Calculated properties

When Sn on Si's site next to interstitial Na in α-quartz SiO2 (P3221) (in its lowest form at each charge) is calculated with DFT (r2SCAN) (remark: the supercell may bias an open shell's anisotropy; depends on the cell's size; not checked against measurements), the lowest principal value of the elastic dipole (positive if it expands the crystal) (charge 0) is 3.2 eV, the middle principal value of the elastic dipole (positive if it expands the crystal) (charge 0) is 5.4 eV and the highest principal value of the elastic dipole (positive if it expands the crystal) (charge 0) is 21.7 eV.
We ran r2SCAN+rVV10 on one HCl molecule in amorphous GeSe2 (remark: not checked against measurements; a learned potential made the glass; in some cells counted from a lower form of the glass) and found that its solution energy at the lowest site (from the free gas, negative if bound, median over 5 cells) is -0.45 eV and its solution energy at the lowest site with zero-point energy (from the free gas, negative if bound, median over 5 cells) is -0.42 eV.
We ran r2SCAN+rVV10 on an S vacancy near the interface of amorphous HfO2 on monolayer WS2 (1.5 Å into the monolayer WS2 from interface 1) (remark: one site in one model; shallow levels aren't counted) and found that its stable charge with the Fermi level at the VBM of monolayer WS2 is 0.00 e and its stable charge with the Fermi level at the CBM of monolayer WS2 is -1 e.
We ran rev-vdW-DF2 on an ordered monolayer of the phosphonic acid C12H24F3O3P (R-PO(OH)2 → RPO3H* + ½ H2, R = 12,12,12-trifluorododecyl) on bare Pt(111) (5 molecules per nm², 1 per cell) (remark: not checked against measurements; includes a rearrangement of the surface) and found that its reaction energy per molecule (from the uncoated surface and the gas, negative if favourable) is -1.70 eV and its reaction energy per area (from the uncoated surface and the gas, negative if favourable) is -8.5 eV/nm².
We ran HSE06 on r2SCAN geometries on vacancy-mediated titanium diffusion in molybdenum hemicarbide (Pbcn) (substituting for Mo, with an Mo vacancy partner, cell setting a < c < b) (remark: not checked against measurements; activation energies built on it missed their lab check) and found that its upper bound on the migration barrier (within the (010) plane) is 2.88 eV.
When Zr at the Σ7 (0001) twist grain boundary in hcp Ru (one solute atom per 1.33 nm²) is calculated with DFT (r2SCAN) (remark: only its sign was checked against measurements), the Rice-Wang change in the work of separation per solute atom (negative if embrittling) (solute at its most stable site on either fracture surface) is -0.85 eV and the change in the work of separation per area (solute at its most stable site on either fracture surface) is -0.10 J/m².
When a titanium atom occupying a hafnium lattice site complexed with a carbon atom occupying an oxygen lattice site (TiHf–CO) in ordered Hf₀.₅Zr₀.₅O₂ (Pc) (ordered alloy, lowest-energy configuration for each charge state) is calculated with DD-r2SCAN (remark: not checked against measurements), the lowest principal value of the elastic dipole (positive if it expands the crystal) (charge +2, Fermi level at the valence band top) is -5.8 eV, the middle principal value of the elastic dipole (positive if it expands the crystal) (charge +2, Fermi level at the valence band top) is 0.2 eV and the highest principal value of the elastic dipole (positive if it expands the crystal) (charge +2, Fermi level at the valence band top) is 4.9 eV.
When a Zn atom (neighbours O at 1.96, 1.97, 2.01 and 2.02 Å; nearest metal Zn at 2.75 Å; 2.35 Å from the defect) at interstitial H (charge +1; as a hydroxyl; nearest metals Zn at 2.3 Å, In at 2.6 Å, In at 2.7 Å, In at 2.7 Å and In at 2.8 Å) in amorphous oxide of In and Zn in the atomic ratio 2:1 is calculated with DFT (r2SCAN) (remark: such values missed their lab check; a learned potential made the glass; the structure isn't a minimum in HSE06), the quadrupole coupling C_Q of ⁶⁷Zn is -15.2 MHz and the field-gradient asymmetry η is 0.15.
When the pre-reactive complex for gas-phase ligand exchange between Nb(CH₃O)₅ and AlCl₃ to form Nb(CH₃O)₄Cl and Al(CH₃O)Cl₂ (in the singlet electronic state) is calculated with PBE0-D3(BJ)//ωB97X-D3(BJ) (remark: not checked against measurements), the enthalpy at 298 K relative to the separated reactants is -177.1 kJ/mol.
When the reaction S-S + H2O → S-OH + H-S of one molecule with one S-S bond in GeS₂ (amorphous) (at a representative 2.02 Å bond whose attacked S binds 1 S and 1 Ge and whose leaving S binds 1 S and 1 Ge at 105° to the bond) is calculated with transition-state theory on r2SCAN+rVV10 (remark: not checked against measurements; a learned potential made the glass; the highest of 2 saddles; no tunnelling or back reaction), the log10 of the prefactor in s⁻¹ (including the zero-point term, 25 °C) is 13.5, the log10 of the rate constant in s⁻¹ (once the molecule is beside the bond, 400 °C) is -8.0, the log10 of the rate per bond in s⁻¹ (in equilibrium with the gas at 1 bar, 400 °C) is -11.6, the log10 of the prefactor in s⁻¹ (including the zero-point term, 400 °C) is 12.5, the log10 of the rate constant in s⁻¹ (once the molecule is beside the bond, 900 °C) is 0.4 and the log10 of the rate per bond in s⁻¹ (in equilibrium with the gas at 1 bar, 900 °C) is -3.9.
When a suspended (0001)-oriented film, 1.3 nm in thickness, of tantalum(III) nitride (P6̄m2) (9 atomic planes, Ta termination on each side, ordered N adsorption on the top surface at 6.7 atoms nm⁻²) is calculated with PBEsol on rescaled r2SCAN geometries (remark: a slightly lower magnetic state may exist), the density of states at the Fermi level (per atom of the conductor) is 0.294 states/(eV atom).
When an indium atom occupying a hafnium lattice site complexed with a fluorine atom occupying an oxygen lattice site (InHf–FO) in baddeleyite-type hafnium(IV) oxide (charge -1, spin 1/2, on the O site with 3 Hf at a mean 2.08 Å, about C1 symmetry, nucleus: O with 2 Hf at 2.01 to 2.02 Å and 1 In at 2.29 Å, 2.29 Å from the atom with the most spin) is calculated with hybrid DFT (HSE06) (remark: this charge is never the stable one), the isotropic ¹⁷O hyperfine coupling a is -41.7 MHz, the axial ¹⁷O hyperfine coupling b (A∥ = a + 2b) is -4.89 MHz, the quadrupole coupling eQVzz/h of ¹⁷O is 0.99 MHz, the field-gradient asymmetry η is 0.48, the net spin on the atom (in its Voronoi cell) is 0.041 electrons and the net s spin on the atom (in its PAW sphere) is 0.005 electrons.
When Mo at the symmetric Σ9 (221)[11̄0] tilt GB in Ir (fcc) (solute in place of Ir, solute density per area 1.13 nm⁻²) is calculated with PBEsol + SOC + Landauer transport (remark: the same calculation in r2SCAN missed its lab check on pure metals' clean boundaries; may not be converged), the specific resistance added to the clean boundary's is 0.048 fΩ m², the specific resistance is 0.720 fΩ m², the mean electron reflection probability is 57.4 % and the Landauer conductance per area is 0.7976 ×10¹⁵ S/m².
We ran r2SCAN-D4//ωB97X-D3(BJ) on the gas-phase dissociative electron attachment e⁻ + La(OH)(OEt)2 → La(OEt)2 + OH⁻ (remark: not checked against measurements) and found that its thermochemical threshold energy at 0 K is 3.35 eV.
When N diffusion along the Σ5(310)[001] symmetric tilt GB in bcc Ta is calculated with DFT (r2SCAN) (remark: this method missed its lab check), the activation energy including any defect formation (along [001]) is 1.40 eV, the activation energy including any defect formation (along [1-30]) is 1.40 eV, the activation energy in the easiest direction minus the bulk's is -0.15 eV and the activation energy in the easiest direction minus the bulk's, plus the segregation energy is -0.67 eV.
We ran r2SCAN+rVV10//rev-vdW-DF2 on the reaction cyclo[C(CH3)(SiH3)CHCHCHCH]* → (MeCp)* + SiH3* on Si-terminated ZrSi2(021) (axes c < a < b) (remark: not checked against measurements) and found that its reaction energy (each species adsorbed separately) is -1.12 eV.